Computed values

crystal; system; method; remark; solution energy (taking up rutile SnO2 and giving off monoclinic ZrO2) [eV per Sn]; dopant-induced shift in the vacuum-level step ΔE_vac (dopant side minus far side) [eV]
m-ZrO2 (001) slab in vacuum (P21/c, 6 cation layers); 2×1 lateral cell (54 Å²), no adsorbates, 1 substitutional Sn at Zr sites, dopants in cation layer 1 from the surface; PBEsol on r2SCAN+rVV10 geometries; not checked against measurements; 0.175; 0.26